Relaxed structures from a DFT study of interstitial Na at the threading edge (a-type) dislocation in AlN (P63mc)

They can include metastable forms and reference structures, such as a clean host or a free molecule. Learned potentials proposed many of the starting structures, and made any amorphous part.

The defect in the dipole's cell (Al340N340Na, charge -3), relaxed in r2SCAN:
681
Lattice="26.4386 0 -0.0002 1.6211 26.9622 -0.0001 0 0 9.9566" pbc="T T T"
Al 17.622 8.26 -0.001
Al 14.636 8.43 0
Al 19.206 10.934 0.002
Al 22.189 10.873 -0.001
Al 16.263 11.1 0.002
Al 13.361 11.331 -0.001
Al 20.705 13.599 0.003
Al 17.785 13.777 0.004
Al 14.88 13.997 0.001
Al 11.96 14.2 -0.001
Al 19.293 16.443 0.012
Al 16.4 16.673 0.003
Al 13.464 16.858 0.002
Al 18.007 19.335 0.01
Al 15.042 19.517 0.005
Al 12.024 19.63 0
Al 16.843 22.118 0.013
Al 13.688 22.267 -0.001
Al 18.765 24.621 0.002
Al 23.546 18.796 0.077
Al 20.849 19.083 0.074
Al 20.051 21.885 0.091
N 8.986 9.047 1.829
N 25.093 16.388 1.85
N 26.403 19.286 1.833
N 27.535 22.075 1.826
N 22.189 0.137 1.884
N 18.897 0.182 1.9
N 25.527 0.281 1.884
N 2.403 0.449 1.886
N 15.569 0.375 1.903
N 5.707 0.614 1.894
N 12.258 0.57 1.903
N 8.981 0.675 1.901
N 20.566 2.808 1.894
N 23.807 2.825 1.892
N 17.316 2.893 1.903
N 0.655 2.951 1.893
N 3.969 3.119 1.896
N 14.013 3.074 1.905
N 7.322 3.316 1.903
N 10.664 3.297 1.907
N 19.008 5.506 1.9
N 22.185 5.472 1.896
N 25.375 5.52 1.896
N 15.802 5.625 1.907
N 2.169 5.653 1.9
N 12.519 5.843 1.916
N 5.467 5.869 1.91
N 8.978 6.245 1.94
N 20.659 8.179 1.893
N 23.721 8.179 1.891
N 17.617 8.268 1.896
N 26.776 8.271 1.889
N 14.627 8.445 1.893
N 3.34 8.458 1.885
N 6.213 8.746 1.862
N 11.754 8.726 1.868
N 19.211 10.942 1.89
N 22.192 10.879 1.886
N 25.177 10.933 1.882
N 1.688 11.106 1.881
N 16.269 11.113 1.892
N 4.593 11.357 1.876
N 13.369 11.351 1.885
N 7.489 11.604 1.865
N 10.48 11.599 1.869
N 20.716 13.605 1.881
N 23.672 13.592 1.876
N 17.794 13.783 1.89
N 26.598 13.758 1.872
N 3.066 14 1.875
N 14.889 14.011 1.89
N 5.992 14.215 1.874
N 11.969 14.217 1.883
N 8.982 14.288 1.877
N 22.201 16.228 1.862
N 19.294 16.431 1.888
N 1.55 16.651 1.866
N 16.397 16.682 1.891
N 4.488 16.858 1.87
N 13.464 16.869 1.888
N 7.476 16.963 1.878
N 10.482 16.966 1.884
N 20.851 19.024 1.892
N 23.566 19.009 1.879
N 17.974 19.342 1.886
N 2.919 19.498 1.852
N 15.022 19.523 1.891
N 5.934 19.621 1.872
N 12.015 19.634 1.889
N 8.976 19.667 1.883
N 19.865 21.985 1.897
N 16.788 22.122 1.898
N 4.26 22.227 1.868
N 7.405 22.317 1.882
N 10.539 22.332 1.89
N 13.666 22.265 1.895
N 22.154 24.386 1.892
N 25.593 24.56 1.854
N 2.479 24.75 1.869
N 18.716 24.656 1.912
N 15.425 24.83 1.9
N 5.746 24.902 1.882
N 8.974 24.981 1.892
N 12.187 24.957 1.897
N 24.285 21.841 2.152
Al 26.019 21.081 2.378
Al 2.708 21.286 2.432
Al 23.944 23.639 2.429
Al 27.294 23.84 2.421
Al 25.506 26.34 2.439
Al 22.183 1.933 2.466
Al 18.931 1.974 2.477
Al 25.471 2.061 2.469
Al 2.34 2.229 2.472
Al 15.635 2.154 2.483
Al 5.672 2.408 2.476
Al 12.311 2.363 2.483
Al 8.99 2.481 2.48
Al 20.589 4.597 2.48
Al 23.785 4.615 2.478
Al 0.578 4.732 2.48
Al 17.384 4.681 2.486
Al 3.854 4.897 2.484
Al 14.127 4.855 2.491
Al 7.221 5.101 2.503
Al 10.783 5.076 2.512
Al 19.109 7.299 2.49
Al 22.189 7.263 2.486
Al 25.276 7.311 2.486
Al 1.908 7.437 2.488
Al 16.056 7.414 2.494
Al 4.907 7.625 2.491
Al 13.064 7.604 2.497
Al 7.727 7.924 2.499
Al 10.235 7.911 2.5
Al 20.683 9.971 2.49
Al 23.698 9.97 2.487
Al 17.69 10.065 2.493
Al 26.701 10.065 2.485
Al 14.742 10.244 2.492
Al 3.222 10.251 2.484
Al 6.122 10.515 2.482
Al 11.844 10.502 2.487
Al 8.984 10.743 2.483
Al 19.211 12.734 2.492
Al 22.188 12.664 2.487
Al 25.173 12.719 2.483
Al 1.678 12.901 2.478
Al 16.281 12.916 2.492
Al 4.589 13.144 2.48
Al 13.373 13.143 2.49
Al 7.503 13.354 2.486
Al 10.462 13.351 2.489
Al 20.694 15.387 2.489
Al 23.677 15.365 2.485
Al 26.608 15.549 2.469
Al 17.789 15.589 2.495
Al 3.072 15.798 2.472
Al 14.887 15.814 2.491
Al 6.004 15.992 2.479
Al 11.955 15.994 2.49
Al 8.98 16.059 2.486
Al 22.13 17.976 2.497
Al 25.087 18.164 2.462
Al 19.357 18.26 2.501
Al 1.496 18.461 2.451
Al 16.465 18.493 2.493
Al 4.449 18.65 2.465
Al 7.463 18.746 2.477
Al 10.491 18.75 2.485
Al 13.501 18.66 2.489
Al 18.356 21.129 2.475
Al 15.209 21.311 2.482
Al 5.849 21.407 2.463
Al 12.093 21.421 2.48
Al 8.975 21.453 2.475
Al 20.348 23.611 2.489
Al 17.042 23.888 2.472
Al 4.139 24.007 2.452
Al 13.786 24.049 2.477
Al 7.373 24.104 2.467
Al 10.576 24.12 2.475
Al 22.156 26.207 2.456
Al 18.82 26.411 2.481
Al 2.394 26.525 2.457
Al 15.506 26.612 2.477
Al 5.702 26.688 2.465
Al 12.225 26.75 2.477
Al 8.975 26.775 2.473
Al 23.061 20.612 2.715
N 7.695 7.837 4.35
N 8.983 10.713 4.339
N 22.141 17.971 4.349
N 25.123 18.094 4.317
N 1.528 18.425 4.338
N 26.198 21.055 4.281
N 2.771 21.281 4.34
N 27.324 23.879 4.346
N 18.926 2.008 4.388
N 22.186 1.975 4.38
N 25.48 2.109 4.376
N 15.631 2.183 4.394
N 2.347 2.268 4.381
N 5.678 2.44 4.39
N 12.3 2.397 4.397
N 8.989 2.508 4.395
N 20.59 4.618 4.385
N 23.787 4.64 4.382
N 17.385 4.701 4.391
N 0.578 4.759 4.383
N 3.852 4.924 4.389
N 14.127 4.877 4.397
N 7.235 5.134 4.399
N 10.755 5.116 4.403
N 19.113 7.298 4.382
N 22.19 7.267 4.38
N 25.274 7.314 4.377
N 1.895 7.434 4.374
N 16.068 7.405 4.382
N 4.877 7.602 4.368
N 13.093 7.579 4.376
N 10.266 7.824 4.353
N 17.684 10.046 4.381
N 20.681 9.958 4.379
N 23.701 9.96 4.375
N 26.707 10.051 4.373
N 3.229 10.23 4.37
N 14.735 10.22 4.38
N 6.126 10.487 4.361
N 11.838 10.471 4.368
N 22.188 12.643 4.372
N 19.199 12.706 4.378
N 25.183 12.701 4.368
N 1.699 12.872 4.366
N 16.261 12.884 4.381
N 4.607 13.118 4.365
N 13.355 13.115 4.377
N 7.512 13.33 4.359
N 10.453 13.327 4.364
N 20.687 15.35 4.369
N 23.678 15.349 4.365
N 17.765 15.545 4.381
N 26.635 15.507 4.354
N 3.095 15.768 4.359
N 14.864 15.782 4.381
N 6.019 15.97 4.362
N 8.981 16.042 4.368
N 11.941 15.972 4.374
N 19.3 18.181 4.373
N 16.428 18.457 4.382
N 4.471 18.629 4.356
N 13.481 18.641 4.38
N 7.47 18.734 4.368
N 10.485 18.738 4.375
N 18.214 21.112 4.374
N 15.166 21.309 4.386
N 5.869 21.408 4.365
N 12.078 21.422 4.382
N 8.977 21.455 4.376
N 20.384 23.632 4.415
N 23.982 23.75 4.36
N 17.015 23.925 4.392
N 4.156 24.032 4.365
N 7.379 24.122 4.376
N 10.573 24.135 4.383
N 13.771 24.07 4.389
N 22.156 26.26 4.378
N 18.82 26.432 4.395
N 25.525 26.42 4.356
N 2.409 26.572 4.368
N 15.492 26.649 4.392
N 5.711 26.721 4.378
N 8.977 26.8 4.385
N 12.218 26.777 4.39
N 23.304 20.617 4.54
Al 24.572 21.953 4.713
Al 22.188 0.146 4.946
Al 25.517 0.309 4.95
Al 5.451 5.874 4.945
Al 8.984 6.293 4.868
Al 23.593 18.86 4.946
Al 20.797 19.217 4.95
Al 26.408 19.299 4.924
Al 2.917 19.496 4.947
Al 27.582 22.085 4.933
Al 4.264 22.236 4.949
Al 22.15 24.384 4.948
Al 2.469 24.775 4.943
Al 18.906 0.176 4.958
Al 15.59 0.368 4.967
Al 2.396 0.473 4.956
Al 5.706 0.632 4.96
Al 12.268 0.582 4.967
Al 8.985 0.688 4.964
Al 20.566 2.811 4.962
Al 23.803 2.836 4.957
Al 17.323 2.897 4.966
Al 0.648 2.971 4.959
Al 3.963 3.14 4.96
Al 14.024 3.083 4.967
Al 7.322 3.336 4.957
Al 10.669 3.315 4.961
Al 19.015 5.507 4.969
Al 22.184 5.475 4.966
Al 25.367 5.527 4.964
Al 15.818 5.626 4.967
Al 2.155 5.663 4.96
Al 12.538 5.843 4.951
Al 20.66 8.175 4.975
Al 23.719 8.177 4.972
Al 17.623 8.26 4.977
Al 26.77 8.267 4.971
Al 3.332 8.444 4.971
Al 14.637 8.428 4.978
Al 6.217 8.711 4.963
Al 11.752 8.691 4.968
Al 8.985 8.988 4.952
Al 19.206 10.935 4.98
Al 22.19 10.875 4.978
Al 25.178 10.928 4.974
Al 1.696 11.091 4.971
Al 16.263 11.099 4.98
Al 4.603 11.337 4.969
Al 13.361 11.33 4.977
Al 7.499 11.577 4.97
Al 10.47 11.572 4.973
Al 20.707 13.604 4.982
Al 23.668 13.595 4.976
Al 26.611 13.741 4.967
Al 17.785 13.775 4.981
Al 3.079 13.986 4.964
Al 14.88 13.996 4.979
Al 6.004 14.199 4.969
Al 11.96 14.2 4.977
Al 8.983 14.275 4.972
Al 22.169 16.261 4.984
Al 19.293 16.444 4.98
Al 25.112 16.361 4.971
Al 1.559 16.645 4.951
Al 16.4 16.673 4.978
Al 4.495 16.848 4.961
Al 13.463 16.858 4.979
Al 7.479 16.955 4.969
Al 10.482 16.958 4.975
Al 17.998 19.339 4.974
Al 15.034 19.518 4.98
Al 5.932 19.619 4.962
Al 12.021 19.63 4.977
Al 8.978 19.665 4.971
Al 20.003 21.708 4.961
Al 16.803 22.124 4.971
Al 7.406 22.324 4.962
Al 10.543 22.337 4.97
Al 13.674 22.269 4.974
Al 18.768 24.591 4.964
Al 25.597 24.625 4.95
Al 15.444 24.839 4.969
Al 5.741 24.92 4.955
Al 8.975 24.994 4.963
Al 12.195 24.968 4.968
Al 23.193 20.833 6.499
N 24.617 21.985 6.676
N 6.214 8.746 6.84
N 11.754 8.725 6.846
N 8.986 9.047 6.808
N 7.489 11.603 6.843
N 10.48 11.599 6.847
N 22.193 16.265 6.848
N 25.104 16.393 6.847
N 1.556 16.651 6.838
N 4.492 16.856 6.848
N 23.609 18.982 6.791
N 26.424 19.293 6.798
N 2.932 19.499 6.835
N 27.61 22.087 6.822
N 4.28 22.229 6.846
N 22.134 24.388 6.849
N 25.645 24.617 6.841
N 2.495 24.762 6.847
N 22.194 0.14 6.866
N 18.899 0.177 6.873
N 25.534 0.297 6.86
N 15.57 0.369 6.879
N 2.406 0.455 6.865
N 5.708 0.616 6.873
N 12.258 0.571 6.881
N 8.981 0.676 6.879
N 20.565 2.808 6.873
N 23.807 2.828 6.87
N 17.316 2.891 6.879
N 0.658 2.957 6.87
N 3.97 3.121 6.875
N 14.014 3.072 6.883
N 7.322 3.317 6.881
N 10.664 3.297 6.885
N 19.008 5.506 6.878
N 22.185 5.473 6.874
N 25.375 5.521 6.874
N 15.803 5.624 6.885
N 2.17 5.655 6.879
N 12.52 5.842 6.894
N 5.468 5.87 6.888
N 8.978 6.245 6.918
N 20.659 8.18 6.871
N 23.721 8.18 6.869
N 17.617 8.268 6.874
N 26.775 8.273 6.867
N 14.627 8.444 6.871
N 3.341 8.459 6.863
N 19.212 10.944 6.868
N 22.192 10.882 6.864
N 25.176 10.936 6.861
N 1.689 11.105 6.859
N 16.269 11.113 6.87
N 4.593 11.356 6.854
N 13.369 11.35 6.863
N 20.717 13.613 6.861
N 23.669 13.601 6.853
N 17.793 13.781 6.868
N 26.6 13.757 6.851
N 3.068 13.999 6.853
N 14.889 14.01 6.868
N 5.993 14.215 6.852
N 11.969 14.216 6.861
N 8.983 14.287 6.855
N 19.288 16.427 6.862
N 16.395 16.68 6.869
N 13.463 16.869 6.866
N 7.477 16.962 6.856
N 10.482 16.965 6.862
N 20.797 19.029 6.856
N 17.955 19.343 6.867
N 15.011 19.526 6.869
N 5.939 19.62 6.851
N 12.011 19.635 6.867
N 8.977 19.667 6.861
N 19.787 21.943 6.895
N 16.748 22.134 6.871
N 7.41 22.318 6.86
N 10.537 22.333 6.869
N 13.652 22.269 6.873
N 18.712 24.637 6.872
N 15.419 24.834 6.878
N 5.75 24.905 6.861
N 8.974 24.983 6.87
N 12.185 24.96 6.875
Al 22.182 1.937 7.449
Al 26.615 15.549 7.446
Al 3.075 15.797 7.448
Al 22.185 18.043 7.447
Al 25.079 18.191 7.431
Al 1.502 18.46 7.429
Al 4.457 18.646 7.446
Al 26.099 21.088 7.417
Al 2.744 21.284 7.436
Al 5.859 21.407 7.444
Al 20.328 23.647 7.442
Al 23.982 23.648 7.407
Al 27.314 23.849 7.414
Al 4.146 24.009 7.433
Al 7.375 24.105 7.446
Al 22.159 26.204 7.443
Al 2.397 26.532 7.438
Al 5.703 26.69 7.445
Al 18.93 1.971 7.454
Al 25.475 2.069 7.451
Al 2.341 2.233 7.452
Al 15.636 2.151 7.459
Al 5.672 2.409 7.455
Al 12.311 2.364 7.461
Al 8.99 2.481 7.459
Al 20.588 4.598 7.46
Al 23.785 4.617 7.457
Al 0.579 4.735 7.459
Al 17.384 4.68 7.463
Al 3.855 4.898 7.462
Al 14.128 4.854 7.468
Al 7.222 5.101 7.482
Al 10.783 5.076 7.49
Al 19.109 7.299 7.468
Al 22.189 7.264 7.465
Al 25.276 7.312 7.464
Al 1.908 7.439 7.466
Al 16.056 7.413 7.472
Al 4.908 7.626 7.469
Al 13.064 7.604 7.475
Al 7.727 7.924 7.477
Al 10.235 7.911 7.479
Al 20.684 9.972 7.468
Al 23.697 9.972 7.465
Al 17.691 10.065 7.471
Al 26.7 10.066 7.463
Al 14.742 10.244 7.47
Al 3.222 10.251 7.462
Al 6.122 10.515 7.46
Al 11.844 10.502 7.465
Al 8.984 10.743 7.461
Al 19.213 12.736 7.469
Al 22.188 12.669 7.464
Al 25.171 12.725 7.459
Al 1.679 12.901 7.456
Al 16.28 12.914 7.47
Al 4.59 13.143 7.458
Al 13.373 13.142 7.468
Al 7.503 13.353 7.464
Al 10.462 13.35 7.468
Al 20.699 15.399 7.464
Al 23.671 15.381 7.454
Al 17.784 15.582 7.471
Al 14.885 15.812 7.469
Al 6.006 15.991 7.458
Al 11.954 15.994 7.468
Al 8.981 16.059 7.464
Al 19.318 18.224 7.474
Al 16.447 18.487 7.468
Al 7.466 18.745 7.456
Al 10.49 18.749 7.463
Al 13.494 18.659 7.468
Al 18.229 21.13 7.477
Al 15.18 21.313 7.464
Al 12.086 21.422 7.461
Al 8.976 21.453 7.454
Al 17.027 23.898 7.454
Al 10.575 24.121 7.454
Al 13.781 24.052 7.456
Al 18.82 26.404 7.451
Al 25.517 26.363 7.452
Al 15.503 26.615 7.457
Al 8.975 26.776 7.451
Al 12.224 26.751 7.455
Al 21.099 20.787 7.563
N 4.876 7.602 9.347
N 7.696 7.836 9.328
N 10.267 7.824 9.331
N 3.229 10.23 9.349
N 6.127 10.486 9.339
N 11.838 10.472 9.346
N 8.983 10.713 9.317
N 25.185 12.697 9.345
N 1.698 12.874 9.344
N 4.608 13.116 9.343
N 7.512 13.33 9.338
N 10.453 13.327 9.342
N 20.682 15.347 9.344
N 23.684 15.331 9.334
N 26.634 15.514 9.331
N 3.097 15.762 9.337
N 6.019 15.97 9.341
N 8.981 16.042 9.346
N 22.176 17.935 9.316
N 25.068 18.131 9.32
N 1.52 18.4 9.318
N 4.466 18.628 9.336
N 7.469 18.735 9.347
N 26.137 20.971 9.266
N 2.749 21.28 9.336
N 5.862 21.409 9.347
N 23.87 23.927 9.252
N 27.302 23.867 9.326
N 4.15 24.03 9.344
N 2.407 26.564 9.349
N 18.915 2.026 9.365
N 22.188 1.98 9.359
N 25.483 2.108 9.358
N 15.625 2.189 9.371
N 2.347 2.265 9.361
N 5.677 2.439 9.369
N 12.299 2.397 9.376
N 8.989 2.507 9.373
N 20.59 4.62 9.364
N 23.789 4.64 9.361
N 17.382 4.707 9.368
N 0.579 4.759 9.361
N 3.852 4.923 9.367
N 14.125 4.879 9.375
N 7.234 5.133 9.377
N 10.754 5.116 9.382
N 19.113 7.299 9.36
N 22.19 7.267 9.358
N 25.274 7.314 9.356
N 1.896 7.433 9.353
N 16.067 7.407 9.36
N 13.093 7.58 9.354
N 17.683 10.046 9.359
N 20.681 9.958 9.357
N 23.701 9.959 9.353
N 26.708 10.05 9.35
N 14.735 10.221 9.358
N 22.188 12.641 9.35
N 19.197 12.705 9.355
N 16.262 12.886 9.359
N 13.355 13.115 9.355
N 17.768 15.551 9.358
N 14.866 15.783 9.359
N 11.942 15.973 9.352
N 19.325 18.192 9.354
N 16.439 18.457 9.358
N 13.486 18.642 9.359
N 10.487 18.738 9.354
N 21.322 20.724 9.405
N 18.288 21.107 9.373
N 15.19 21.308 9.368
N 12.086 21.421 9.363
N 8.977 21.455 9.356
N 20.366 23.719 9.362
N 17.023 23.924 9.371
N 7.378 24.121 9.355
N 10.574 24.134 9.362
N 13.774 24.068 9.367
N 22.122 26.323 9.36
N 25.533 26.423 9.357
N 18.805 26.451 9.367
N 15.491 26.648 9.371
N 5.711 26.719 9.357
N 8.976 26.799 9.364
N 12.218 26.776 9.368
Na 23.784 21.716 9.731
Al 8.984 6.293 9.846
Al 22.184 0.141 9.916
Al 18.888 0.201 9.937
Al 25.516 0.3 9.93
Al 15.584 0.377 9.947
Al 2.393 0.467 9.933
Al 5.705 0.63 9.938
Al 12.268 0.581 9.946
Al 8.985 0.686 9.942
Al 20.565 2.812 9.938
Al 23.804 2.834 9.935
Al 17.317 2.906 9.944
Al 0.648 2.969 9.938
Al 3.962 3.138 9.939
Al 14.021 3.086 9.946
Al 7.322 3.335 9.936
Al 10.668 3.315 9.939
Al 19.014 5.508 9.946
Al 22.185 5.474 9.944
Al 25.368 5.527 9.942
Al 15.816 5.629 9.945
Al 2.155 5.662 9.939
Al 12.537 5.845 9.929
Al 5.451 5.873 9.923
Al 26.77 8.267 9.949
Al 3.332 8.444 9.95
Al 6.217 8.71 9.942
Al 11.752 8.691 9.947
Al 8.985 8.988 9.93
Al 1.696 11.092 9.949
Al 4.604 11.336 9.948
Al 7.499 11.577 9.948
Al 26.609 13.742 9.944
Al 3.082 13.982 9.943
Al 6.004 14.199 9.947
Al 25.105 16.357 9.932
Al 1.564 16.635 9.934
Al 4.494 16.847 9.939
Al 7.479 16.955 9.948
Al 26.405 19.292 9.904
Al 2.902 19.492 9.921
Al 5.927 19.619 9.94
Al 8.977 19.665 9.95
Al 27.479 22.054 9.883
Al 4.247 22.234 9.929
Al 7.403 22.324 9.941
Al 10.546 22.336 9.949
Al 22.155 24.449 9.895
Al 25.517 24.563 9.884
Al 2.449 24.757 9.917
Al 5.736 24.916 9.933
Al 8.975 24.992 9.942
Al 12.197 24.966 9.947
Al 20.66 8.175 9.953
Al 23.719 8.177 9.95
Al 25.18 10.926 9.952
Al 10.47 11.572 9.951
Al 23.671 13.584 9.954
Al 8.983 14.275 9.951
Al 22.177 16.221 9.954
Al 10.482 16.958 9.954
Al 15.448 24.835 9.95
